Calculated properties

Pb₃Zr₂TiO₉ in No. 6 (+2% biaxial strain in the (001) plane) was studied in DFT-PBEsol, where its calculated band-gap energy equals 2.3 eV. Ti₃HfCP₃ in No. 160 (-3% uniaxial strain along [0001]) was studied in revPBE, where its calculated band-gap energy equals 0.0 eV.